First-principles data

## Cu2MoO5 (No. 12)
r2SCAN+rVV10 results
D_calc: 4.85 g/cm^3
E_compound − E_competing phases: 56 meV/atom
cohesive energy per atom: 4.96 eV/atom

## ordered Ag2Te0.5Se2.5 (No. 87)
DFT-r2SCAN results
D_calc: 7.24 g/cm^3
E_compound − E_competing phases: 16 meV/atom
cohesive energy per atom: 2.72 eV/atom
electronic density of states at the Fermi level N(EF): 0.45 per eV per atom

## Sc2Zr3Ge4 (P21/c)
DFT-r2SCAN results
D_calc: 6.13 g/cm^3
E_compound − E_competing phases: 24 meV/atom
cohesive energy per atom: 5.42 eV/atom
electronic density of states at the Fermi level N(EF): 0.59 per eV per atom

## Sc2BiO (No. 129)
r2SCAN+rVV10 results
D_calc: 7.05 g/cm^3
E_compound − E_competing phases: 41 meV/atom
cohesive energy per atom: 5.51 eV/atom
electronic density of states at the Fermi level N(EF): 0.45 per eV per atom

## ordered ZnTe0.5S0.5 (No. 160)
r2SCAN+rVV10 results
D_calc: 5.11 g/cm^3
E_compound − E_competing phases: 83 meV/atom
cohesive energy per atom: 2.91 eV/atom

## Li2C6N9H2Cl (No. 1)
r2SCAN+rVV10 results
D_calc: 1.98 g/cm^3
E_compound − E_competing phases: 42 meV/atom
cohesive energy per atom: 5.27 eV/atom

## Ba4Sn9Bi3 (R3m)
r2SCAN+rVV10 results
D_calc: 7.22 g/cm^3
E_compound − E_competing phases: 35 meV/atom
cohesive energy per atom: 3.52 eV/atom
electronic density of states at the Fermi level N(EF): 0.41 per eV per atom

## sillenite Bi12AlO20
r2SCAN+rVV10 results
D_calc: 9.40 g/cm^3
E_compound − E_competing phases: 27 meV/atom
cohesive energy per atom: 4.23 eV/atom
electronic density of states at the Fermi level N(EF): 0.37 per eV per atom

## WRh2Zn (No. 225)
DFT-r2SCAN results
D_calc: 13.23 g/cm^3
E_compound − E_competing phases: 242 meV/atom
cohesive energy per atom: 5.19 eV/atom
electronic density of states at the Fermi level N(EF): 1.09 per eV per atom

## ZnIn2SnO6 (R3)
DFT-r2SCAN results
D_calc: 7.02 g/cm^3
E_compound − E_competing phases: 40 meV/atom
cohesive energy per atom: 4.43 eV/atom

## Sr2Ge3O8 (No. 186)
DFT-r2SCAN results
D_calc: 5.07 g/cm^3
E_compound − E_competing phases: 213 meV/atom
cohesive energy per atom: 5.07 eV/atom

## Y4InN3 (No. 63)
DFT-r2SCAN results
D_calc: 6.06 g/cm^3
E_compound − E_competing phases: 35 meV/atom
cohesive energy per atom: 5.75 eV/atom
electronic density of states at the Fermi level N(EF): 0.23 per eV per atom

## ordered Hg0.25Cd0.75Te (No. 215)
r2SCAN+rVV10 results
D_calc: 6.28 g/cm^3
E_compound − E_competing phases: 4 meV/atom
cohesive energy per atom: 2.27 eV/atom

## K2PdC2 (P-3m1)
DFT-r2SCAN results
D_calc: 2.91 g/cm^3
E_compound − E_competing phases: -25 meV/atom
cohesive energy per atom: 4.27 eV/atom

## LaRhTeO6 (No. 163)
r2SCAN+rVV10 results
D_calc: 6.32 g/cm^3
E_compound − E_competing phases: -40 meV/atom
cohesive energy per atom: 5.24 eV/atom

## Mn2Fe7 (No. 164)
DFT-r2SCAN results
D_calc: 7.39 g/cm^3
E_compound − E_competing phases: 104 meV/atom
cohesive energy per atom: 4.24 eV/atom
electronic density of states at the Fermi level N(EF): 0.77 per eV per atom